Calculated properties

LiGaGe (space group No. 216) by DFT-PBEsol => bulk modulus 54 GPa
NbW3S8 (space group No. 25), neutral V_W (site 3 of 3), simulation box of 24 atoms by PBE+D3(BJ) => mean outward shift of the defect site's first shell of neighbours 0.022 Å, largest shift of a host atom 0.089 Å
ordered Ga0.75Al0.25P0.5As0.5(11-20) surface (space group No. 160), film 3.9 angstroms in thickness by DFT (LDA) => electron affinity 3.90 eV
ordered InP0.2As0.2Sb0.6 (space group No. 160) by DFT-PBEsol => theoretical band gap 0.00 eV
ordered InTe0.5Se0.5 (space group No. 156) by SevenNet-0+D3(BJ) (machine-learned potential) => lowest optical phonon at the zone centre (negative if imaginary) 12.42 cm⁻¹
tetragonal zirconium trialuminide(100) surface, film 6.0 angstroms in thickness by DFT-PBE => mean distance to the nearest neighbour 2.840 Å, distance between the film's outermost nuclei 4.217 Å, shortest distance between two atoms 2.806 Å
GeSi6 (space group No. 8), As_Ge (site 2 of 2), sublattice concentration 1/6 by AM05 (remark: doubtful: it includes the strain energy of another functional's geometry) => substitution energy 0.48 eV
ordered Hf0.25Ti0.75O2 (space group No. 21), neutral V_O (site 2 of 3), 36-site supercell, all Δμ = 0 relative to the elemental phases by DFT-r2SCAN => defect formation energy 5.46 eV
cubic aluminium arsenide(110) surface, film 8.1 angstroms in thickness by DFT-r2SCAN (remark: doubtful: it includes the strain energy of another functional's geometry) => surface energy 0.85 J/m²
ZnAl3C3 (space group R3m), (11-20) surface, 6.8 Å film by DFT-r2SCAN (remark: doubtful: it includes the strain energy of another functional's geometry) => surface energy 1.94 J/m²
gray arsenic (space group No. 166), nanosheet, 1L by DFT-HSE06 => electron affinity 3.54 eV
B2 cobalt monoaluminide(110) surface, film 6.0 angstroms in thickness by DFT (LDA) => work function 5.05 eV